Ti₄SiN₃ (space group P6₃/mmc) / r2SCAN with the coupling to phonons / Sommerfeld coefficient γ in r2SCAN 12.99 mJ/(mol K²)
Ga₄Co₅Fe (space group R3̄m) / DFT (r2SCAN) / density 9.01 g/cm³ / energy above competing phases 13 meV/atom / cohesive energy 4.17 eV/atom / states at Fermi level 0.29 per eV per atom
Ba₃P₄ (space group Fdd2) / hybrid DFT (HSE06) / computed band gap 1.1 eV
ZnBeSi₂As₄ (space group I4̄) / r2SCANh (remark: without LO-TO splitting) / highest zone-center phonon 515 cm-1
CaSbO2Cl (space group P21/m) / r2SCAN+rVV10 / bulk modulus 53 GPa
TiZn₂ON₂ (space group P6₃mc) / DFT (r2SCAN) / formation energy -1.3 eV/atom
Ti₄CN (space group Imma) / r2SCAN+rVV10 / formation energy -1.1 eV/atom
PtGeS (space group Pca21) / r2SCAN, Reuss's bound at 300 K / Reuss bulk modulus at 300 K by r2SCAN 141.9 GPa
chalcopyrite SnBeAs₂ (space group I4̄2d), temperature: 300, mass of: Be, mass: 70.0 / Boltzmann equation in r2SCAN+rVV10, with Be's mass set to 70 / share of the lattice thermal conductivity that is tunnelling between modes at 300 K by the Boltzmann equation in r2SCAN, with one element's mass changed 1.08 % / share of the heat-carrying phonons' scattering that is by four-phonon collisions at 300 K by the Boltzmann equation in r2SCAN, with one element's mass changed 7.0 % / free path beyond which half of the heat is carried at 300 K by the Boltzmann equation in r2SCAN, with one element's mass changed 182.4 nm / lattice thermal conductivity along a at 300 K by the Boltzmann equation in r2SCAN, with one element's mass changed 21.34 W/(m K) / lattice thermal conductivity along b at 300 K by the Boltzmann equation in r2SCAN, with one element's mass changed 21.34 W/(m K) / lattice thermal conductivity along c at 300 K by the Boltzmann equation in r2SCAN, with one element's mass changed 19.76 W/(m K)
Ru₂ScB₃ (space group Cmcm), gap: HSE06 / PBEsol, with independent particles / thickness for an optical density of 3 at 193 nm 54 nm / film's refractive index n at 193 nm 1.92 / film's extinction coefficient k at 193 nm 1.97
BaMnTeO6 (space group P312) / DFT (r2SCAN) / free path beyond which half of the heat is carried at 300 K by the Boltzmann equation in r2SCAN 27.7 nm / share of the heat-carrying phonons' scattering that is by four-phonon collisions at 300 K by the Boltzmann equation in r2SCAN 5.7 %
C₄N₆ (space group Cmce) / r2SCAN+rVV10 / density 1.65 g/cm³ / energy above competing phases 712 meV/atom / cohesive energy 5.28 eV/atom
MnZn₃S₄(112̄1) surface (space group P3m1) / r2SCAN+U (remark: may be polar) / surface energy 0.7 J/m2
Sc6MgIr5 (space group Immm), (011) surface / DFT (r2SCAN) / work function 3.2 eV
KBe₂BO₃F₂ (space group R3̄c) / DFT (r2SCAN) / density 2.44 g/cm³ / energy above competing phases -26 meV/atom / cohesive energy 5.81 eV/atom [experiment: KBe2BO3F2 (R32): density = 2.4 g/cm³ (single crystal)]
Al₃Sc₄Li (space group R3̄m) / anisotropic Eliashberg theory in r2SCAN / superconducting temperature by anisotropic Eliashberg theory in r2SCAN, with any correction for spin-orbit coupling 0.0 K
B1 ScN / DFT (r2SCAN) / computed band gap 0.3 eV [experiment: band gap = 0.9 eV]
Al₆Ba₅O₁₄ (space group Cmc2₁), temperature: 300 / DFT-PBEsol / lattice thermal conductivity in its best direction at 300 K by the Boltzmann equation in PBEsol 2.88 W/(m K) / mean lattice thermal conductivity with one isotope of each element at 300 K by the Boltzmann equation in PBEsol 2.51 W/(m K) / share of the heat-carrying phonons' scattering that is by four-phonon collisions at 300 K by the Boltzmann equation in PBEsol 8.6 % / free path beyond which half of the heat is carried at 300 K by the Boltzmann equation in PBEsol 45.4 nm / lattice thermal conductivity along a at 300 K by the Boltzmann equation in PBEsol 2.53 W/(m K) / lattice thermal conductivity along b at 300 K by the Boltzmann equation in PBEsol 2.88 W/(m K)
SnNiZr₁₀Sb₄(100) surface (space group I422), non-spin-polarized / DFT (r2SCAN) / surface energy 1.4 J/m2
Ti₅O₂ (space group C2/c) / phonons alone in r2SCAN, at 300 K / mean free path of electrons at 300 K in r2SCAN, with any correction for spin-orbit coupling 4.1 nm / phonon-limited resistivity at 300 K in r2SCAN, with any correction for spin-orbit coupling 88.73 μΩ cm
ilmenite-type TiCdO₃ / r2SCAN with the gap of HSE06, with independent particles / film's extinction coefficient k at 633 nm 0.00 / film's refractive index n at 633 nm 2.23
Bi₂ZnTi₄ (space group I4/mcm) / r2SCAN+rVV10 / shear modulus 51 GPa / Young's modulus 128 GPa
CoNiSi4 (space group R-3m), gap: HSE06 / Meep, on r2SCAN / mask's difference in best focus between two pitches 5.3 nm / contrast of the mask's dense lines 93.5 %
AlHoO₃ (space group Pnma) / a thermal average over PBEsol's bands (fitted to HSE06's) / electrons' conductivity mass on HSE06's bands 1.737 mₑ
BaPbCl2F2 (space group P4/nmm), (001) surface / r2SCAN+rVV10 / surface energy 0.3 J/m2
theta-Al₂O₃ / HSE06, without spin-orbit coupling / computed band gap in the photodiode 6.57 eV
Bi₂S₃ (space group Pnma) / AMSET (on r2SCAN's bands) / mobility of electrons in the photodiode 28.2 cm²/(V s) / mobility of holes in the photodiode 7.7 cm²/(V s)
CaLi₂SiO₄ (space group I4̄2m), temperature: 300 / hybrid DFT (HSE06) / lattice thermal conductivity along c at 300 K by the Boltzmann equation in HSE06 4.78 W/(m K)
Al₂MnSi (space group P6₃/mmc) / r2SCAN+DMFT at 600 K with a fixed double counting (remark: with mostly assumed scattering) / paramagnet's electronic thermal conductivity at 600 K by DMFT 26.3 W/(m K)
HfRb₂S₄ (space group Pbca) / r2SCAN+rVV10 / volume 27 Å³/atom
InGa2AlO6 (space group Pna21) / DFT (r2SCAN) / volume 11 Å³/atom
Ga₃Zn₂Nd₂ (space group Cmcm) / DFT (r2SCAN) / phonon-limited resistivity at 300 K along the best direction in r2SCAN, with any correction for spin-orbit coupling 31.18 μΩ cm